Task: estimate the DFT (r2SCAN) result for Si on the Ge site (4-fold site) in Ca2Pd4SnGe3 (space group P-4m2) (1 in every 12 substituted).
Answer: substitution energy 0.02 eV

Q: What does hybrid DFT (HSE06) give for the (001) surface of Ta2NiGe (space group P21/m) (13.1 Å film)?
A: The calculated band-gap energy is 0.00 eV.

Task: estimate the PET-OMat-S (machine-learned potential) result for RhPdAs (space group P4/nmm).
Answer: average volume per atom 15.9 A^3/atom

Q: What does vdW-DF-cx give for a sheet of WMo2S5Te (space group Cm) (3-layer stack) (remark: doubtful)?
A: The E_vac − E_CBM is 3.72 eV.

Q: What does hybrid DFT (HSE06) give for Cs2SeTeS (space group Cc)?
A: The density ρ is 3.949 g/cm³, the mean distance to the closest neighbouring atom is 2.847 angstrom, the lattice constant a is 8.351 angstrom, the b is 11.97 angstrom, the c-axis lattice parameter is 8.515 angstrom and the conventional unit-cell parameter β is 94.45 °.

Task: estimate the WC result for the (100) surface of AgIn2AsSe2 (space group I-4m2) (thickness t = 8.5 Å).
Answer: work function 4.69 eV

Task: estimate the optPBE-vdW result for the (001) surface of Sr3Au2Sn2 (space group C2/m) (thickness t = 22.7 Å).
Answer: calculated band-gap energy 0.00 eV

Q: What does DFT (PBEsol) give for Na substituting for W in scheelite-type BaWO4 (space group I41/a) (1 in 8)?
A: The M_tot per cell is 5 μB and the maximum local spin moment is 0.673 μB.

Q: What does WC give for TiAl3-type Pd3In (space group I4/mmm) (remark: doubtful: the average over energy may be far from the value at the Fermi level itself, and can even change the other way)?
A: The D(E) averaged from about 0.4 eV below to about 0.4 eV above EF is 0.602 states/eV per atom.

Q: What does DFT (PBEsol) give for GaAl4Sb5 (space group I-4m2)?
A: The polycrystalline transverse sound velocity is 2.558 km s⁻¹ and the Debye characteristic temperature from elastic data is 275.2 K.

Task: estimate the r²SCAN+D3(BJ) result for the (110) surface of Al2SiSe (space group I-42d) (thickness t = 10.1 Å) (remark: doubtful: it includes the strain energy of another functional's geometry).
Answer: γ_surf 0.91 J m⁻²

Task: estimate the r²SCAN+D3(BJ) result for neutral Zr on the Hf site (site 3 of 3) in Hf3ZrS6Se2 (space group P3m1) (simulation box of 36 atoms).
Answer: average nearest-neighbor outward relaxation at the defect site 0.019 angstrom and max. displacement of host atoms 0.020 angstrom

Task: estimate the DFT-LDA result for a neutral P vacancy in Cr6AlP (space group Pm-3) (vs. pure elements, 32 atoms/cell) (remark: doubtful: it includes the strain energy of another functional's geometry).
Answer: formation energy E_f 4.91 eV

Q: What does r²SCAN+SOC give for the (001) surface of YRu4Sn6 (space group I-42m) (thickness t = 9.8 Å)?
A: The work function is 4.79 eV.

Task: estimate the r²SCAN+rVV10 result for the (010) surface of NiSn2 (space group Pnma) (thickness t = 8.0 Å).
Answer: γ_surf 1.06 J m⁻²

Task: estimate the DFT-LDA result for K on the Li site (6-fold site) in Li2CrCl4 (space group C2/c) (1 in every 8 substituted) (remark: not the ground state).
Answer: M_tot per cell 16 μB and maximum local spin moment 3.704 μB

Task: estimate the DFT (r2SCAN) result for ZrGe5N8 (space group I-4) (remark: doubtful).
Answer: directional harmonic mean hole mass ⟨1/mh*⟩⁻¹ 1.122 m0

Task: estimate the MS-PBEl result for Cr3Ru (space group P4/mmm) (remark: doubtful).
Answer: D(E) averaged from about 0.4 eV below to about 0.4 eV above EF 0.724 states/eV per atom, spin polarisation of the electronic states near the Fermi level 34.05 % and maximum local spin moment 1.439 μB

Task: estimate the DFT (PBEsol) result for Rh on the Nb site in Cr3Si-type Nb3Al (1 in every 24 substituted).
Answer: substitution energy -1.27 eV

Q: What does OFR2 give for ZrTa4Nb3N8 (space group P3m1) (remark: doubtful)?
A: The D(E) averaged from about 0.4 eV below to about 0.4 eV above EF is 0.244 states/eV per atom.

Task: estimate the DFT (PBEsol) result for the (010) surface of Co4PdNi (space group Amm2) (7.6 Å film).
Answer: mean distance to the closest neighbouring atom 2.375 angstrom, slab thickness d between the centres of the outermost atoms 6.603 angstrom and min. internuclear distance 2.302 angstrom

Q: What does DFT (r2SCAN) give for the (110) surface of CaMgAu2 (space group P4/mmm) (12.1 Å film)?
A: The work function is 3.34 eV.

Q: What does LDA+U give for BaMnWO6 (space group P312)?
A: The magnetic moment per atom is 0.33 μB/atom.

Task: estimate the DFT (PBEsol) result for Ti5Nb5Mo2 (space group C2/m).
Answer: D(E) averaged from about 0.4 eV below to about 0.4 eV above EF 1.448 states/eV per atom, shear modulus (VRH average) 36.79 GPa, Hill-averaged Young's modulus 102.5 GPa and Poisson's ratio (Voigt–Reuss–Hill average) 0.394

Q: What does DFT (PBEsol) give for Ge on the In site in In2AlTe4 (space group I-42m) (1 in every 8 substituted)?
A: The substitution energy is 0.59 eV.

Task: estimate the hybrid DFT (HSE06) result for Ag on the Zn site in LaZnIn (space group P63mc) (1 in every 8 substituted).
Answer: D(E) averaged from about 0.4 eV below to about 0.4 eV above EF 0.429 states/eV per atom

Task: estimate the DFT (r2SCAN) result for a neutral La-on-Ir antisite (site 3 of 3) in La2Ir4RhGe3 (space group P-4m2) (30-atom cell, from the pure elements).
Answer: formation energy E_f 1.73 eV

Q: What does DFT (PBEsol) give for Cd substituting for Y in BaYF5 (space group C2/c) (1 in 4)?
A: The substitution energy is 10.87 eV.

Q: What does DFT (r2SCAN) give for Sc5FeZn4 (space group P4/mmm)?
A: The D(E) averaged from about 0.4 eV below to about 0.4 eV above EF is 0.693 states/eV per atom.

Task: estimate the DFT-LDA result for a substitutional Br dopant (site 1 of 2) in ST12 Ge (1 in every 48 substituted) (remark: doubtful: it includes the strain energy of another functional's geometry).
Answer: substitution energy 0.76 eV

Q: What does DFT (PBEsol) give for CePd2Al2In6 (space group C2/m)?
A: The E_f is -0.35 eV per atom.

Q: What does DFT (r2SCAN) give for the (110) surface of TiVCoAl (space group F-43m) (thickness t = 10.5 Å)?
A: The magnetic moment per atom is 0.75 μB/atom.